Q: What does r2SCAN+rVV10 give for an orthorhombic (Pca2_1) Hf<sub>0.5</sub>Zr<sub>0.5</sub>O<sub>2</sub>(001) ferroelectric capacitor with Ti-terminated TiN(111) electrodes at zero bias (8 cation planes thick, ordered alloy, rock-salt TiN strained to fit the film, abrupt single-domain model, polarization counted from cubic fluorite, with W in place of all the outermost cations and 1 O added for each outermost cation at its top interface, polarized away from the top interface, planes counted from the interface that the polarization points away from) (remark: not checked against measurements; the film became distorted at an interface)?
A: The DOS(E<sub>F</sub>) of cation plane 1 is 1.1 per eV per cation, the DOS(E<sub>F</sub>) of cation plane 2 is 0.034 per eV per cation, the DOS(E<sub>F</sub>) of cation plane 3 is 0.0021 per eV per cation, the DOS(E<sub>F</sub>) of cation plane 4 is 0.00014 per eV per cation, the DOS(E<sub>F</sub>) of cation plane 5 is 0.00031 per eV per cation and the DOS(E<sub>F</sub>) of cation plane 6 is 0.0057 per eV per cation.

Q: What does HSE06 ΔSCF give for an Al atom (bonded to 4 O at 1.73 to 1.82 Å; 3.2 Å from the defect's centre; 1.6 Å into the amorphous Al2O3 from the interface at the Ga face (0001) of GaN) at an O vacancy with added H (charge +3; 2.7 Å into the amorphous Al2O3 from the interface at the Ga face (0001) of GaN) in a stack of Al<sub>2</sub>O<sub>3</sub>/GaN(0001) interface (remark: atoms' shifts narrowly missed their lab check; one small model of the interface; the glass has partly ordered; includes a wider rearrangement of the stack; atoms move off their sites; the passivant doesn't stay bonded at the defect; the frozen core made Al's shifts 12% off in test molecules)?
A: The Al 2p binding energy shift relative to the average inside the defect-free amorphous Al<sub>2</sub>O<sub>3</sub> is 0.50 eV.

Q: What does HSE06 on r2SCAN geometries give for a Ga atom (bonded to 4 O; 3.65 Å from the defect) at an O vacancy holding two H (charge 0; as two H on metals; the missing O was bonded to 2 Ga and 2 Zn; nearest metals Ga at 2.2 Å, Ga at 2.4 Å, Zn at 2.5 Å, Zn at 2.6 Å and Ga at 3.6 Å) in non-crystalline Ga-Zn oxide of metal composition Ga:Zn = 2:1 (remark: such values missed their lab check; a learned potential made the glass)?
A: The ⁷¹Ga quadrupolar coupling constant C_Q is -15.5 MHz.

Task: estimate the r²SCAN result for an O atom (bonded to 1 In and 2 Ga; 3.18 Å from the defect) at an O vacancy holding one H (charge -1; as H on metal; the missing O was bonded to 2 In, 1 Ga and 1 Zn; nearest metals In at 2.1 Å, Zn at 2.1 Å, Ga at 2.3 Å, In at 2.9 Å and Ga at 3.4 Å) in non-crystalline In–Ga–Zn oxide with [In]:[Ga]:[Zn] = 2:3:1 (remark: such values missed their lab check; a learned potential made the glass; it may ionize in a larger cell; metals trap two of the electrons, and in HSE06 such forms are almost never as stable as charge +1).
Answer: electric quadrupole coupling constant C_Q of the O-17 nucleus 5.86 MHz and electric field gradient asymmetry parameter 0.40

Task: estimate the harmonic transition-state theory on optB88-vdW//rev-vdW-DF2 result for the surface reaction SiHCl<sub>3</sub>_ad → SiHCl<sub>2</sub>_ad + Cl_ad on Si-terminated Mo<sub>3</sub>Si(110) in the presence of 7.4 coadsorbed Br per nm² (surface cell area 1.35 nm²) (remark: the same calculation in rev-vdW-DF2 missed its lab check on clean surfaces' barriers; the barrier may be too high, as the path starts above the reactants' lowest state; the layer rearranges into a higher form than its reference, and a lower one may exist; a lower path may have been missed).
Answer: 200 °C forward rate constant, log10(k/s⁻¹) -13.2, 300 °C forward rate constant, log10(k/s⁻¹) -9.0, 400 °C forward rate constant, log10(k/s⁻¹) -5.9 and log10(reaction probability per collision from the gas) at 300 °C, site blocking by the layer ignored -21.5

Q: What does PBE0-D3(BJ)//ωB97X-D3(BJ) give for the gas-phase oxidative addition of CH<sub>4</sub> to IrH(PF<sub>3</sub>)<sub>3</sub> to form IrH<sub>2</sub>(CH<sub>3</sub>)(PF<sub>3</sub>)<sub>3</sub> (remark: the same calculation in ωB97M-V missed its lab check on transition metals' reaction enthalpies)?
A: The reaction enthalpy ΔH<sub>r</sub> (298 K) is -30.7 kJ/mol.

Task: estimate the ωB97X-D3(BJ) result for the gas-phase abstraction B(CH3)3 + CH3 → B(CH2)(CH3)2 + CH4.
Answer: newly formed C–H bond distance in product 2 1.10 Å, Mayer bond order (MBO) of the newly formed C–H bond in the second product 1.00 and q(C) (Hirshfeld, second product) -0.17 e

Q: What does r2SCAN+rVV10 give for an unsupported 5-cation-layer Hf<sub>0.5</sub>Zr<sub>0.5</sub>O<sub>2</sub> (211) slab cleaved from the antipolar Pbca phase (indices based on a 10.0 × 5.2 × 5.1 Å unit cell, alternating Hf/Zr layers, 4 substitution(s) of 2 F for one O per 90 Å² on each side) (remark: not checked against measurements)?
A: The surface energy γ (mean of both faces, relative to the crystal and free HF and H2O at 0 K) is -0.06 J/m^2, the E − E<sub>ref</sub> (ref.: bulk monoclinic P21/c with isolated HF and H<sub>2</sub>O at 0 K) is 4.4 meV per cation, the relative energy of the parent bulk polymorph, referenced to bulk monoclinic P21/c is 21.6 meV per cation, the reaction energy relative to the bare film per O replaced by 2 F, consuming HF and releasing H<sub>2</sub>O (negative if favorable) is -2.280 eV, the absolute difference in E<sub>vac</sub> between the top and bottom surfaces is 0.07 eV and the ionization potential change ΔI compared with the bare slab (bulk valence band top to vacuum level, both faces averaged) is 0.82 eV.

Q: What does ωB97M-V/C-PCM//B3LYP-D4 give for water-induced Si–F scission in Si(OH)<sub>3</sub>-F under aqueous conditions (associative pathway in pure water, 6 extra explicit H2O) (remark: this method missed its lab check)?
A: The complexation free energy at 25 °C (reactant complex minus separated reactants) is 1.8 kJ/mol, the Gibbs free energy of the first transition state (Si-O bond formation) relative to the separated reactants at 25 °C is 36.9 kJ/mol, the Gibbs energy change from the separated reactants to the first intermediate (adduct) at 25 °C is 32.8 kJ/mol, the free energy of intermediate 2 (an adduct) with respect to the isolated reactants at 25 °C is 53.3 kJ/mol, the free energy at 25 °C of the third activated complex (cleavage of the Si-F bond) with the separated reactants taken as zero is 72.8 kJ/mol and the relative free energy of the product complex (PC) at 25 °C, with the sum of the isolated reactants set to zero is 32.1 kJ/mol.

Q: What does PBEsol on r2SCAN geometries give for a Cr<sub>Ta</sub> center in TaSi<sub>2</sub> (tantalum silicide) (P6<sub>2</sub>22)?
A: The Cr magnetic moment is 0 μB.

Q: What does r²SCAN give for Zn migration by the vacancy mechanism in WC (P-6m2) (on C's site, paired with a vacancy of C)?
A: The net Bader charge of the Zn atom in the transition state is -0.45 e, the local magnetic moment on Zn in the transition state is 0 μB, the V<sub>rel</sub> (saddle point) is 11.0 Å^3, the nearest zinc-tungsten distance at the transition state is 2.30 Å and the nearest zinc-carbon distance at the transition state is 2.86 Å.

Task: estimate the r2SCAN with HSE06 band edges result for a Sr<sub>Te</sub> center in alpha-TeO<sub>2</sub> (each chemical potential set to the energy per atom of the pure element) (remark: not converged with the cell's size; not checked against measurements).
Answer: midgap formation energy -4.56 eV and preferred defect charge q with the electron chemical potential at mid-gap -2 e

Task: estimate the r²SCAN result for diffusion of the pair of substitutional Mg and a vacancy on Al sites along the Σ5 (310)[001] symmetric tilt grain boundary in CsCl-type IrAl (remark: not checked against measurements).
Answer: barrier height for diffusive migration along [001] 1.68 eV, barrier height for diffusive migration along [1-30] 4.79 eV, excess migration barrier over bulk for the easiest direction -1.20 eV and migration barrier in the easiest direction minus the bulk's, plus the segregation energy -1.09 eV

Task: estimate the RPBE//r2SCAN+rVV10 result for the etch step (*Ge)2(*GeH)Ge(SH) + HF(g) + H2O(g) → (*Ge)(*GeH)GeF(SH) + *GeH + H2O(g) (HF breaking the Ge-Ge back bond, with H2O as the proton's relay) on Ge(100)-(2×1) with one SH and one H on each dimer, all SH on the same side of the dimer row (site Ge starting with bonds to S at 2.26 Å and to Ge at 2.45, 2.46, 2.50 Å, 1.28 nm² cell) (remark: r2SCAN+rVV10 missed its lab check on barriers).
Answer: E(TS) − E(adsorbed state) 2.17 eV, transition-state energy relative to the separated reactants 1.75 eV and reverse barrier from the adsorbed products 0.91 eV

Task: estimate the HSE result for N substituting for O near the a-SiO<sub>2</sub>/a-InGaZnO<sub>4</sub> interface (3.0 Å into the amorphous InGaZnO4 from interface 1, at a site bonded to 1 Ga + 1 In + 2 Zn, Fermi level at the VBM of amorphous InGaZnO4, against N2 molecules and O2 molecules) (remark: one site in one model; not checked against measurements).
Answer: formation energy of the -1 charge state 6.63 eV

Q: What does rev-vdW-DF2 give for the reaction AlH2(N(CH3)3)* → AlH(N(CH3)3)* + H* on Pt(111) (remark: this method missed its lab check; a pose with a barely broken bond is lower; the path may rise further; only an estimate, as no saddle converged)?
A: The reaction barrier measured from the adsorbed reactant is 0.17 eV.

Q: What does transition-state theory on HSE06-D3(BJ)//r2SCAN+rVV10 with a ωB97M-V cluster correction give for the etch step (*N)2Si(OH)2 + H2O(g) → (*N)Si(OH)3 + *NH (H2O breaking the Si-N back bond, with a neighbouring group of the surface as the proton's relay; once the site has reacted with 1 H2O) on β-Si<sub>3</sub>N<sub>4</sub>(10-10) with a mixed termination of 4.5 NH<sub>2</sub> nm⁻² and 4.5 NH nm⁻² (1.32 nm² surface cell) (remark: r2SCAN+rVV10 missed its lab check on barriers)?
A: The common logarithm of the rate in s⁻¹ per empty site for crossing the barrier from the gas at 1 Torr and 25 °C is -20.9, the common logarithm of the rate in s⁻¹ per empty site for crossing the barrier from the gas at 1 Torr and 250 °C is -10.9, the common logarithm of the rate in s⁻¹ per empty site for crossing the barrier from the gas at 1 Torr and 600 °C is -5.5, the log10 k (k in s⁻¹, reaction from the adsorbed state, 25 °C) is -20.1, the log10 k (k in s⁻¹, reaction from the adsorbed state, 250 °C) is -6.2 and the log10 k (k in s⁻¹, reaction from the adsorbed state, 600 °C) is 1.2.

Q: What does harmonic transition-state theory on optB88-vdW//rev-vdW-DF2 give for CH<sub>3</sub>I* → CH<sub>3</sub>* + I* on the Al-terminated Ni<sub>2</sub>Al<sub>3</sub>(10-11) surface (remark: the same calculation in rev-vdW-DF2 missed its lab check on barriers)?
A: The 200 °C forward rate constant, log10(k/s⁻¹) is 9.9, the 300 °C forward rate constant, log10(k/s⁻¹) is 10.4, the 400 °C forward rate constant, log10(k/s⁻¹) is 10.8, the common logarithm of the rate constant of the back reaction in s⁻¹ per site, at 300 °C and unit coverages is -10.7 and the log₁₀ of the surface reaction probability per collision from the gas phase at 300 °C is 0.0.

Task: estimate the optB86b-vdW on r2SCAN geometries result for vacancy-mediated Be diffusion in RhSi (rhodium silicide) (Pnma) (Si-site species + V_Si pair, cell setting b < a < c, chemical-potential range cut off by elemental precipitation or spontaneous vacancies, stability against other compounds not imposed) (remark: the same calculation in r2SCAN missed its lab check; diffusion in real samples may be far faster).
Answer: E<sub>a</sub> for diffusion, equilibrium c<sub>v</sub>, Rh-rich 2.21 eV and E<sub>a</sub> for diffusion, equilibrium c<sub>v</sub>, Si-rich 3.78 eV

Task: estimate the r2SCAN on HSE06 geometries result for the (v<sub>Ga</sub>–O<sub>P</sub>) defect complex in zinc-blende GaP (F-43m) (charge -1, spin 1/2, about C1 symmetry, nucleus: Ga with 4 P at 2.36 to 2.41 Å, 5.58 Å from the atom with the most spin).
Answer: Voronoi spin population of the atom 0.026 electrons

Q: What does rev-vdW-DF2 give for the SiH<sub>3</sub>CH<sub>3</sub>–TiSi<sub>2</sub>(131) adsorption system (Strukturbericht C54 substrate, Si/Ti termination, Miller indices in the a < b < c setting)?
A: The smallest bond length between Si of the adsorbate and Ti of the surface is 2.69 Å, the smallest bond length between H of the adsorbate and Ti of the surface is 1.84 Å, the C-H bond length of the adsorbed species is 1.10 Å, the C-Si bond length of the adsorbed species is 1.89 Å and the longest intra-adsorbate Si-H bond length is 1.67 Å.

Q: What does r2SCAN + T-matrix and Boltzmann transport give for an Y<sub>B</sub> center in cubic BAs (charge state +2, off-center Y, free-carrier scattering neglected) (remark: this method missed its lab check on dopants that give free carriers; rough, as its electronic state depends on the k-points; sensitive to a small gap between the defect's levels)?
A: The defect concentration giving Δκ<sub>L</sub>/κ<sub>L</sub>,0 = −10% at room temperature is 2.7e+17 per cm³ and the defect concentration giving Δκ<sub>L</sub>/κ<sub>L</sub>,0 = −50% at room temperature is 2.7e+18 per cm³.

Task: estimate the harmonic transition-state theory on r2SCAN+rVV10//rev-vdW-DF2 result for breakdown of CCCH(O)O already adsorbed on iridium (100) into HCOO* and C2* (remark: the same calculation in rev-vdW-DF2 missed its lab check on barriers).
Answer: 200 °C forward rate constant, log10(k/s⁻¹) 9.7, 300 °C forward rate constant, log10(k/s⁻¹) 10.4, 400 °C forward rate constant, log10(k/s⁻¹) 10.9 and common logarithm of the rate constant of the back reaction in s⁻¹ per site, at 300 °C and unit coverages 3.0

Task: estimate the r²SCAN result for the (10-11) surface of AlN (P63mc) (wurtzite structure, 18.9 Å slab, relaxed in the 1×1 cell, cut between atomic planes 0.39 Å apart, with Al outermost on both sides, on one of the slab's two faces, for the Al atom 1.85 Å below the outermost atom) (remark: may depend on the slab's thickness).
Answer: outward displacement from the ideal bulk position 0.17 Å, lateral atomic relaxation from the bulk-truncated position 0.02 Å, net Bader charge 2.42 e, d<sub>min</sub>(Al-N) 1.904 Å and atomic magnetic moment 0.00 μB

Q: What does PBEsol ΔSCF on r2SCAN+rVV10 geometries give for a C atom (in CO; bonded to O, and to 3 Cu of the surface) of the adsorbed product of the step CoCp(CO)2 → Co(C5H5)(CO)* + CO* on bare Cu(111) (coverage 1.14 per nm²) (remark: not checked against measurements; not fully relaxed in its magnetic state; the product may have lower forms)?
A: The C 1s CLS (ref. C bonded to O and Co in gaseous Co(C5H5)(CO)2, work function of the adsorbate-free surface added) is -2.15 eV.

Q: What does LAK on r2SCAN+rVV10 geometries give for Cl-substituted 2H-WS<sub>2</sub> (P63/mmc, 1% of S replaced, N_Cl = 3.7×10²⁰ cm⁻³) (bulk layered crystal, periodic neutral dopants, undoped r2SCAN+rVV10 lattice, site symmetry m, no SOC) (remark: not checked against measurements; another form is close in energy, and other methods may prefer it; other states lie between the host-like edges)?
A: The computed change in E<sub>g</sub> with doping (host-like valence edge to host-like conduction edge) is -0.019 eV.

Q: What does r2SCAN+rVV10 give for the reaction SiH2(g) → SiH2* (addition to dangling bonds; one Si atom bonds to the bare site) at a bare C atom on otherwise hydrogen-terminated diamond(111) (neighbouring C site occupied by H, cell area 0.88 nm²)?
A: The new Si-C bond length in the product is 1.96 Å.

Task: estimate the LAK on r2SCAN geometries result for a Ga atom (bonded to 4 O at 1.79 to 1.87 Å) in non-crystalline In–Ga–Zn oxide with [In]:[Ga]:[Zn] = 5:1:3 (quenched, defect-free, sample ID 5) (remark: such values missed their lab check; a learned potential made the glass).
Answer: ⁷¹Ga quadrupolar coupling constant C_Q 7.9 MHz

Task: estimate the RPBE//rev-vdW-DF2 result for bond cleavage in HCHO* yielding HCO* and H* on the (111) facet of Rh after preadsorption of 1.9 C5H4Et per nm² (surface cell area 1.57 nm²) (remark: the clean surface's cell may differ in width).
Answer: coverage-induced shift of the transition-state energy from its clean-surface value, both relative to the gas phase 0.28 eV

Q: What does PBEsol on HSE06 geometries give for the (H<sub>i</sub>–Sn<sub>Ga</sub>) defect complex in wurtzite GaN (charge +1, spin 1/2, about Cs symmetry, nucleus: Sn with 3 N at 2.07 to 2.08 Å, part of the defect and with the most spin) (remark: this charge is never the stable one; the isotropic part lacks core polarization)?
A: The a<sub>iso</sub>(¹¹⁹Sn) is -10123 MHz and the axial component b of the tin-119 hyperfine tensor (A∥ = A<sub>iso</sub> + 2b) is -255 MHz.

Q: What does r²SCAN give for O interstitial migration in zinc-blende CdTe (F-43m) (path: the lowest for long-range travel, charge 0) (remark: a rival form or path lies close; not checked against measurements)?
A: The lowest principal component of the activation elastic dipole tensor, transition state minus the orientation average of the ground state (positive if the crystal expands) is -2.3 eV, the ΔP<sub>2</sub> (ΔP<sub>1</sub> ≤ ΔP<sub>2</sub> ≤ ΔP<sub>3</sub>), principal values of the saddle-point elastic dipole minus the orientation-averaged ground-state dipole, positive = expansive is -0.9 eV and the maximum eigenvalue of the elastic dipole difference P<sub>saddle</sub> − ⟨P<sub>gs</sub>⟩, with ⟨ ⟩ the average over orientations (positive = expansive) is 0.6 eV.

Q: What does ωB97M-V//ωB97X-D3(BJ) give for the gas-phase ion-pair formation e⁻ + Cr(CO)5(SMe2) → Cr(CO)5⁻ + Me2S⁺ + e⁻ (remark: not checked against measurements)?
A: The thermodynamic threshold (T = 0 K) is 8.00 eV.